Computed values

r²SCAN predicts that CaFGe (space group R-3m, No. 166) (at 600 kelvin) has a lattice thermal conductivity (kL) of 2.1 W/(m K), a phonon thermal conductivity of the isotopically pure crystal of 2.1 W/(m K), a lattice thermal conductivity of a polycrystal with 100 nm grains of 1.7 W/(m K), a phonon thermal diffusivity Dph of 0.93 mm²/s, a CV of 2.21 MJ/(m³ K) and a heat-capacity-weighted anharmonic linewidth-to-frequency ratio in percent of 7.9.
r²SCAN gives CrSbSe (space group P213, No. 198) (at 300 kelvin) a lattice thermal conductivity (kL) of 13 W/(m K), a phonon thermal conductivity of the isotopically pure crystal of 14 W/(m K), a lattice thermal conductivity of a polycrystal with 100 nm grains of 6.0 W/(m K), a phonon thermal diffusivity Dph of 7.5 mm²/s, a CV of 1.79 MJ/(m³ K) and a heat-capacity-weighted anharmonic linewidth-to-frequency ratio in percent of 0.51.
r2SCAN+U gives CoGeO6Te (space group P-31c, No. 163) (at 600 kelvin) a lattice thermal conductivity (kL) of 6.0 W/(m K), a phonon thermal conductivity of the isotopically pure crystal of 6.0 W/(m K), a lattice thermal conductivity of a polycrystal with 100 nm grains of 4.5 W/(m K), a phonon thermal diffusivity Dph of 1.7 mm²/s, a CV of 3.49 MJ/(m³ K) and a heat-capacity-weighted anharmonic linewidth-to-frequency ratio in percent of 2.5.
r²SCAN predicts that NaMnP (space group P4/nmm) (at 300 K) has a lattice thermal conductivity (kL) of 6.0 W/(m K), a phonon thermal conductivity of the isotopically pure crystal of 6.0 W/(m K), a lattice thermal conductivity of a polycrystal with 100 nm grains of 4.2 W/(m K), a phonon thermal diffusivity Dph of 2.9 mm²/s, a CV of 2.04 MJ/(m³ K) and a heat-capacity-weighted anharmonic linewidth-to-frequency ratio in percent of 1.8.
r²SCAN gives ScNbNi2Sn2 (space group R3m) (at 600 K) a κ_lat (a axis) of 6.0 W/(m K), a κ_lat (b axis) of 6.0 W/(m K) and a c-axis lattice thermal conductivity of 5.1 W/(m K).
r²SCAN gives BrGa3Ge3Na4O12 (space group P-43n, No. 218) (at 600 kelvin) a lattice thermal conductivity (kL) of 1.7 W/(m K), a phonon thermal conductivity of the isotopically pure crystal of 1.7 W/(m K), a lattice thermal conductivity of a polycrystal with 100 nm grains of 1.4 W/(m K), a phonon thermal diffusivity Dph of 0.76 mm²/s, a CV of 2.27 MJ/(m³ K) and a heat-capacity-weighted anharmonic linewidth-to-frequency ratio in percent of 5.7.
r²SCAN gives Ba3Hf2O9Ti (space group P-3m1, No. 164) (at 600 kelvin) a κ_lat (a axis) of 3.1 W/(m K), a κ_lat (b axis) of 3.1 W/(m K) and a c-axis lattice thermal conductivity of 3.2 W/(m K).
r²SCAN predicts that CEu2I3LiN2 (space group Fd-3m, No. 227) (at 300 kelvin) has a lattice thermal conductivity (kL) of 0.71 W/(m K), a phonon thermal conductivity of the isotopically pure crystal of 0.71 W/(m K), a lattice thermal conductivity of a polycrystal with 100 nm grains of 0.63 W/(m K), a phonon thermal diffusivity Dph of 0.49 mm²/s, a CV of 1.45 MJ/(m³ K) and a heat-capacity-weighted anharmonic linewidth-to-frequency ratio in percent of 6.4.